First-principles data

Task: estimate the RPBE//rev-vdW-DF2 result for Al(CH3CH(CH2)CH3)Cl2 adsorbed on Al/Cu-terminated η2-CuAl(001) (axes b < c < a) (remark: the same calculation in rev-vdW-DF2 missed its lab check on binding energies).
Answer: Gibbs free energy change on adsorption (harmonic) at 200 °C and 10 Pa 0.28 eV, Gibbs free energy change on adsorption (harmonic) at 300 °C and 10 Pa 0.56 eV and Gibbs free energy change on adsorption (harmonic) at 400 °C and 10 Pa 0.84 eV

Q: What does r²SCAN+rVV10//rev-vdW-DF2 give for H2O adsorbed on Al-terminated Ni2Al3(10-11) (remark: the same calculation in rev-vdW-DF2 missed its lab check on binding energies)?
A: The Gibbs free energy change on adsorption (harmonic) at 200 °C and 10 Pa is 0.23 eV, the Gibbs free energy change on adsorption (harmonic) at 300 °C and 10 Pa is 0.45 eV and the Gibbs free energy change on adsorption (harmonic) at 400 °C and 10 Pa is 0.66 eV.

Q: What does RPBE//rev-vdW-DF2 give for AlH2Cl adsorbed on Al/Cu-terminated θ-CuAl2(101) (remark: the same calculation in rev-vdW-DF2 missed its lab check on binding energies)?
A: The Gibbs free energy change on adsorption (harmonic) at 200 °C and 10 Pa is 0.23 eV, the Gibbs free energy change on adsorption (harmonic) at 300 °C and 10 Pa is 0.49 eV and the Gibbs free energy change on adsorption (harmonic) at 400 °C and 10 Pa is 0.74 eV.

Q: What does RPBE//rev-vdW-DF2 give for MoO$_{2}$Br$_{2}$ adsorbed on the Si-terminated Mo$_{5}$Si$_{3}$(110) surface (remark: the same calculation in rev-vdW-DF2 missed its lab check on binding energies)?
A: The Gibbs free energy change on adsorption (harmonic) at 200 °C and 10 Pa is 0.57 eV, the Gibbs free energy change on adsorption (harmonic) at 300 °C and 10 Pa is 0.87 eV and the Gibbs free energy change on adsorption (harmonic) at 400 °C and 10 Pa is 1.18 eV.

Q: What does optB88-vdW//rev-vdW-DF2 give for Rh(acac)(CO)2 adsorbed on Rh(100) (acac: acetylacetonate) (remark: the same calculation in rev-vdW-DF2 missed its lab check on binding energies)?
A: The Gibbs free energy change on adsorption (harmonic) at 200 °C and 10 Pa is -2.49 eV, the Gibbs free energy change on adsorption (harmonic) at 300 °C and 10 Pa is -2.16 eV and the Gibbs free energy change on adsorption (harmonic) at 400 °C and 10 Pa is -1.84 eV.